First-principles data

* amorphous In-Zn-O with In:Zn = 1:2, Zn atom (neighbours O at 1.98, 1.99, 1.99 and 2.08 Å; H at 1.83 Å; nearest metal Zn at 2.91 Å; 1.83 Å from the defect) at interstitial H (charge -1; as H on metal; nearest metals Zn at 1.8 Å, In at 1.9 Å, In at 2.3 Å, Zn at 2.8 Å and Zn at 3.2 Å): LAK on r2SCAN geometries (remark: such values missed their lab check; a learned potential made the glass; usually not the lowest form at this charge; includes a lasting rearrangement of the glass) nuclear quadrupole coupling constant C_Q of ⁶⁷Zn -13.3 MHz, EFG asymmetry parameter η 0.71
* amorphous In-Zn-O with In:Zn = 2:1, Zn atom (bonded to 4 O; 2.60 Å from the defect) at interstitial H (charge -1; as a hydroxyl; nearest metals Zn at 2.5 Å, Zn at 2.6 Å, Zn at 2.6 Å, In at 2.7 Å and In at 2.8 Å): r2SCAN (remark: such values missed their lab check; a learned potential made the glass; it may ionize in a larger cell; metals trap two of the electrons, and in HSE06 such forms are almost never as stable as charge +1) nuclear quadrupole coupling constant C_Q of ⁶⁷Zn 19.4 MHz, EFG asymmetry parameter η 0.52
* amorphous oxide with a metal composition of In:Ga:Zn = 1:1:4, Zn atom (bonded to 4 O; 3.39 Å from the defect) at an O vacancy (charge +2; the missing O was bonded to 1 Ga and 2 Zn; nearest metals Zn at 2.1 Å, Zn at 2.3 Å, Ga at 2.9 Å, Zn at 3.1 Å and Zn at 3.2 Å): r2SCAN (remark: such values missed their lab check; a learned potential made the glass) nuclear quadrupole coupling constant C_Q of ⁶⁷Zn 20.5 MHz, EFG asymmetry parameter η 0.53
* amorphous oxide with a metal composition of In:Ga:Zn = 3:1:1, Zn atom (bonded to 4 O at 1.93 to 2.08 Å), defect-free, melt-quenched sample 7: HSE06 on r2SCAN geometries (remark: such values missed their lab check; a learned potential made the glass; the sign means little, as η is near 1) nuclear quadrupole coupling constant C_Q of ⁶⁷Zn -13.9 MHz
* amorphous oxide with a metal composition of In:Ga:Zn = 2:3:1, Zn atom (bonded to 4 O; 3.42 Å from the defect) at an O vacancy with one H 2.5 Å away (charge -1; as H on metal; the missing O was bonded to 2 Ga and 1 Zn; the metals nearest to the vacant site are Ga at 1.4 Å, Zn at 1.6 Å, Ga at 2.9 Å, Ga at 3.4 Å and Zn at 3.4 Å): r2SCAN (remark: such values missed their lab check; a learned potential made the glass; metals trap two of the electrons, and in HSE06 such forms are almost never as stable as charge +1) nuclear quadrupole coupling constant C_Q of ⁶⁷Zn 16.9 MHz, EFG asymmetry parameter η 0.53
* amorphous Ga-Zn-O with Ga:Zn = 1:5, Zn atom (bonded to 4 O; 2.47 Å from the defect) at an O vacancy holding two H (charge +2; as one H on metal and a hydroxyl; the missing O was bonded to 4 Zn; nearest metals Zn at 1.9 Å, Zn at 2.0 Å, Zn at 2.4 Å, Zn at 2.7 Å and Zn at 3.5 Å): r2SCAN (remark: such values missed their lab check; a learned potential made the glass) nuclear quadrupole coupling constant C_Q of ⁶⁷Zn 28.4 MHz, EFG asymmetry parameter η 0.61
* amorphous Ga-Zn-O with Ga:Zn = 1:1, Zn atom (bonded to 4 O; 2.68 Å from the defect) at an O vacancy holding one H (charge -1; as H on metal; the missing O was bonded to 1 Ga and 3 Zn; nearest metals Ga at 1.8 Å, Zn at 2.6 Å, Zn at 2.6 Å, Zn at 2.7 Å and Ga at 2.8 Å): HSE06 on r2SCAN geometries (remark: such values missed their lab check; a learned potential made the glass; metals trap two of the electrons; includes a lasting rearrangement of the glass) nuclear quadrupole coupling constant C_Q of ⁶⁷Zn 31.1 MHz
* amorphous In-Zn-O with In:Zn = 5:1, Zn atom (neighbours O at 1.99, 2.00 and 2.06 Å; H at 1.62 Å; nearest metal In at 3.13 Å; 1.62 Å from the defect) at an O vacancy holding one H (charge +1; as H on metal; the missing O was bonded to 2 In and 1 Zn; nearest metals Zn at 1.9 Å, In at 2.2 Å, In at 2.6 Å, Zn at 2.7 Å and In at 3.3 Å): r2SCAN (remark: such values missed their lab check; a learned potential made the glass; includes a lasting rearrangement of the glass) nuclear quadrupole coupling constant C_Q of ⁶⁷Zn -12.8 MHz, EFG asymmetry parameter η 0.74
* amorphous In-Ga-Zn oxide (In:Ga:Zn = 1:4:1), Zn atom (bonded to 4 O; 2.73 Å from the defect) at an O vacancy (charge 0; the missing O was bonded to 2 Ga; nearest metals Ga at 1.7 Å, Ga at 1.7 Å, Zn at 2.7 Å, Ga at 2.9 Å and Zn at 3.1 Å): LAK on r2SCAN geometries (remark: such values missed their lab check; a learned potential made the glass) nuclear quadrupole coupling constant C_Q of ⁶⁷Zn -21.3 MHz
* amorphous Ga-Zn-O with Ga:Zn = 2:1, Zn atom (bonded to 4 O at 1.92 to 1.96 Å), defect-free, melt-quenched sample 5: r2SCAN (remark: such values missed their lab check; a learned potential made the glass) nuclear quadrupole coupling constant C_Q of ⁶⁷Zn -6.5 MHz, EFG asymmetry parameter η 0.48
* amorphous oxide with a metal composition of In:Ga:Zn = 2:1:2, Zn atom (bonded to 4 O; 1.98 Å from the defect) at an O vacancy (charge +2; the missing O was bonded to 1 In, 1 Ga and 1 Zn; nearest metals Ga at 1.9 Å, Zn at 2.0 Å, In at 2.6 Å, Ga at 3.3 Å and Ga at 3.3 Å): HSE06 on r2SCAN geometries (remark: such values missed their lab check; a learned potential made the glass; includes a lasting rearrangement of the glass) nuclear quadrupole coupling constant C_Q of ⁶⁷Zn -14.1 MHz
* amorphous In-Ga-Zn oxide (In:Ga:Zn = 1:3:6), Zn atom (neighbours O at 1.93, 2.01 and 2.04 Å; H at 1.64 Å; nearest metal Zn at 2.92 Å; 1.64 Å from the defect) at an O vacancy holding two H (charge +2; as one H on metal and a hydroxyl; the missing O was bonded to 4 Zn; nearest metals Zn at 1.8 Å, Zn at 2.1 Å, Zn at 2.7 Å, Zn at 2.9 Å and Ga at 3.5 Å): HSE06 on r2SCAN geometries (remark: such values missed their lab check; a learned potential made the glass) nuclear quadrupole coupling constant C_Q of ⁶⁷Zn -16.8 MHz, EFG asymmetry parameter η 0.40